First-principles data

At the RPBE level, Sc at the Σ7 (321)[-111] symmetric tilt grain boundary in bcc Mo (one solute atom per 0.93 nm²) (remark: only its sign in r2SCAN was checked against measurements) shows a Rice-Wang change in the work of separation per solute atom (negative if embrittling) (solute left where the cleavage finds it) of -0.22 eV.